[DFT-r2SCAN] theta-Al2O3 [C2/m], interstitial H, in its lowest form at each charge (remark: not checked against measurements): lowest eigenvalue of the elastic dipole tensor in charge state -1, with the Fermi level at the VBM (positive for lattice expansion) = 2.2 eV, elastic dipole tensor, middle principal component, q = -1, E_F at VBM, positive if the defect expands the lattice = 6.8 eV, most positive principal value of the elastic dipole tensor for charge state -1, Fermi level pinned at the VBM (positive for an expansive defect) = 12.5 eV
[HSE06 ΔSCF on r2SCAN geometries] amorphous phase of InGaZnO4 (270 K/ps quench), In atom (neighbours O at 2.05, 2.10, 2.14, 2.16, 2.41 and 2.60 Å; nearest metal Zn at 2.91 Å; 3.26 Å from the defect) at interstitial H (charge +1; as a hydroxyl; nearest metals Zn at 2.3 Å, In at 2.5 Å, Zn at 2.8 Å, In at 2.9 Å and Zn at 3.1 Å) (remark: not checked against measurements; a learned potential made the glass; without the cell's charged background, about 0.2 eV higher per unit of positive charge): In 3d chemical shift in binding energy, referenced to the average of all In sites in the defect-free film = 0.24 eV
[ωB97M-V//ωB97X-D3(BJ)] gas-phase dissociative ionization e⁻ + ZrMeCl2 → ZrMeCl⁺ + Cl + 2 e⁻ (remark: not checked against measurements): E_th (thermochemical, 0 K) = 12.02 eV
[r2SCAN+rVV10] layered hexagonal (held flat) AlN with Ca on 8.33% of the cation sites and Si on 8.33% of the cation sites, clamped to the wurtzite phase's (0001) plane at +1% biaxial strain, one quasi-random Al40Ca4Si4N48 cell: effective coordination number of Al = 3.6, average bond length of Al = 1.849 Å, effective coordination number of Ca = 4.5, average bond length of Ca = 2.137 Å, effective coordination number of Si = 3.9, average bond length of Si = 1.781 Å
[rev-vdW-DF2] reaction Ti(N(CH3)2)3(Cp)* → Ti(CH3NCH2)(N(CH3)2)2(Cp)* + H* on Si-terminated C54-TiSi2(111) (remark: this method puts whole depositions too far uphill): reaction energy for separately adsorbed reactants and products = 0.16 eV
[r2SCAN+rVV10] HF-dosed SiO2 (0001) surface (α-quartz, initially 9.7 geminal Si-OH per nm²) after adsorption of 0.7 HF per nm², 1.44 nm² slab cell: mean net atomic charge (Bader) before modification, surface Si that gains 1 added F neighbours = 3.35 e, mean atoms-in-molecules (AIM) Bader charge after the modification for surface Si having 1 added F in its coordination shell = 3.36 e, initial mean bond distance to back-bonded O neighbours, intact bonds, for surface Si that takes up 1 added F = 1.620 Å, average length of the unbroken Si–O back bonds after surface modification, for surface Si atoms with 1 added F attached = 1.607 Å
[r2SCAN+SOC] La3ZrSb5 [#193], cell and coordinates from the r²SCAN meta-GGA (remark: without dispersion, so weakly bound layers or chains may lie too far apart): areal ballistic conductance for transport normal to the (0001) plane = 0.276 ×10¹⁵ S/m², areal ballistic conductance for transport normal to the (10-10) plane = 0.100 ×10¹⁵ S/m², areal ballistic conductance for transport normal to the (11-20) plane = 0.103 ×10¹⁵ S/m², areal ballistic conductance for transport normal to the (10-11) plane = 0.238 ×10¹⁵ S/m²
[DFT-PBEsol] otherwise hydrogen-terminated Si(110) surface, band of the Si-C stretch of CH3 bonded to Si (mixed with the wag of SiH2 bonded to C and Si; one mode per cell) at the reacting site before the step SiH2CH3* → SiH* + CH4(g) (at two bonded surface atoms (Si-SiH2CH3 and Si-H)), 1.3 nm² per periodic cell (remark: not checked against measurements; rough, from few k-points): total in-plane IR intensity per cell (both components added) = 0.2 km/mol
[CCSD(T)//ωB97X-D3(BJ)] gas-phase dissociative ionization e⁻ + BH3(NCMe) → BH3⁺ + MeCN + 2 e⁻, NCMe: acetonitrile (remark: not checked against measurements): E_th (thermochemical, 0 K) = 12.77 eV
[r2SCAN+rVV10] polar o-Hf0.5Zr0.5O2 with 12.5% of the cations replaced by Te, zero external stress, single Hf14Zr14Te4O64 SQS cell, concerted ferroelectric switching via tetragonal geometry (remark: not checked against measurements; the tetragonal structure is distorted): energy barrier for polarization reversal = 78.1 meV per formula unit, total energy change on polarization reversal with the dopant configuration frozen = 1.1 meV per formula unit, ferroelectric polarization P_s along c, half of the total reversal 2P_s = 43.9 μC/cm2
[DFT-r2SCAN] W substituting for Ru at the Σ5 (310)[001] symmetric tilt grain boundary in CsCl-type RuAl, substituting for Ru 0.6 Å from the boundary plane, one solute atom per 0.84 nm² (remark: not checked against measurements): energy change on moving the solute from a substitutional site in bulk RuAl to the segregation site = -0.36 eV
[r2SCAN+rVV10] aminated (001) face of monoclinic-phase HfO2 carrying 3.8 bridge-bonded NH2 and 3.8 bridge-bonded OH per square nanometer, after adsorbing 3.8 molecules of HCl per square nanometer, removal of one surface atom as H2O(g), 1.05 nm² slab cell (remark: not checked against measurements; a rebuilt layer, which a real surface needn't reach; an upper bound; the starting surface has a lower form): lowest removal energy found among the sites, with any ligands supplied by the surface = 2.29 eV
[CCSD(T)//PBE0-D3(BJ)] the gas-phase reaction Al(CH3)2F → Al(CH2)F + CH4 (remark: the same calculation in ωB97M-V missed its lab check on main-group barriers): single-step activation enthalpy at 298 K = 339.1 kJ/mol
[r2SCAN+rVV10//rev-vdW-DF2] the reaction CHNH* → CNH* + H* on Co/Si-terminated CoSi2(110) (remark: not checked against measurements): reaction energy for separately adsorbed reactants and products = 0.77 eV
[r2SCAN+rVV10 with HSE06 band edges] 3R-MoS2 [R3m], Y on Mo's site (remark: the carriers may be the host's own; less sure for a partly filled d or f shell; this method missed its lab check): (1−/2−) level relative to the valence band maximum = 0.82 eV, (1−/2−) level's depth below the conduction band minimum = 0.60 eV
[HSE06 on r2SCAN geometries] amorphous In-Ga-Zn oxide (In:Ga:Zn = 1:2:1), O atom (bonded to 2 Ga and 1 Zn; 3.22 Å from the defect) at an O vacancy (charge +2; the missing O was bonded to 3 Ga; nearest metals Ga at 2.5 Å, Ga at 2.6 Å, Ga at 2.8 Å, Zn at 3.5 Å and Ga at 3.6 Å) (remark: such values missed their lab check; a learned potential made the glass; includes a lasting rearrangement of the glass): ¹⁷O quadrupolar coupling constant C_Q = 6.10 MHz
[DFT (LDA)] polar orthorhombic (Pca21) Hf0.5Zr0.5O2 with Y on 6.25% of the cation sites and Ta on 6.25% of the cation sites, film orientation (001), biaxial strain 0%, alloy model: one Hf14Zr14Y2Ta2O64 SQS, domain state: single, tensor axes: 1 = long axis, 3 = P direction from the fluorite reference (remark: not checked against measurements): clamped-film piezoelectric coefficient d33,f along the film normal = -4.34 pm/V
[r2SCAN+rVV10] free-standing rock-salt (Fm-3m) MgO(100) slab with 8 cation layers, 1 adsorbed H2O per face in a 2×2 cell (35 Å²) (remark: not checked against measurements; sensitive to the arrangement of H; the k-mesh can miss a band edge): ionization energy averaged over both surfaces = 5.56 eV, E_vac − E_CBM averaged over both faces = 1.43 eV, theoretical bandgap energy (counting any surface states) = 4.14 eV
[r2SCAN-D4//ωB97X-D3(BJ)] gas-phase EI fragmentation pathway Ga(SiCl3)Cl2 + e⁻ → [GaCl2]⁺ + SiCl3 + 2e⁻ (remark: not checked against measurements): E_th (thermochemical, 0 K) = 10.92 eV
[r2SCAN on r2SCAN+rVV10 geometries] Ru(0001) surface with a 1/4 ML p(2×2) oxygen adlayer in hcp hollow sites, B atom (bonded to 3 C, and to O of the surface) of intact adsorbed BMe3, adsorbed at an areal density of 0.99/nm²: Bader atomic charge q(B) in the electronic ground state = 2.01 e, atoms-in-molecules (AIM) charge on B with the core vacancy present and its charge counted = 0.41 e, ΔN_Bader of the adsorbate (core-hole state minus ground state, overestimates charge transfer) = 0.58
[r2SCAN-D4//ωB97X-D3(BJ)] gas-phase ion-pair formation e⁻ + Ti(NMe2)(OH) → Ti(NMe2)⁺ + OH⁻ + e⁻ (remark: not checked against measurements): E_th (thermochemical, 0 K) = 9.45 eV
[r2SCAN + T-matrix and Boltzmann transport] diamond (carbon), point defect O_C, +2 charge state, excluding phonon scattering by free carriers (remark: this method missed its lab check on dopants that give free carriers): κ_ph (T = 300 K, n_def = 1 × 10¹⁷ cm⁻³) = 2330 W/mK, κ_ph (T = 300 K, n_def = 1 × 10¹⁸ cm⁻³) = 2230 W/mK, lattice thermal conductivity κ_l (300 K, 1e19 defects/cm³) = 1720 W/mK, phonon thermal conductivity at room temperature and a defect density of 1 × 10²⁰ cm⁻³ = 763 W/mK, κ_ph (T = 300 K, n_def = 1 × 10²¹ cm⁻³) = 281 W/mK
[optB88-vdW//rev-vdW-DF2] the reaction Co(CH3CH(CH2)CH3)Cl* → CoCl* + CH3CH(CH2)CH3* on Al/Co-terminated CoAl(110) (remark: this method puts whole depositions too far uphill; the program warned about an electronic state): reaction energy for separately adsorbed reactants and products = -0.35 eV
[DFT-PBEsol] β-Si3N4(0001) with 6.0 NH2 and 6.0 NH per nm², band of the scissor of NH2 bonded to Si (one mode per cell) at the reacting site before the step N-HfCl3* + NH3 → N-HfCl2(NH2)* + HCl (earlier: HfCl4 binds at N-H and loses Cl as HCl), 1.5 nm² cell (remark: not checked against measurements; rough, from few k-points): total in-plane IR intensity per cell (both components added) = 17 km/mol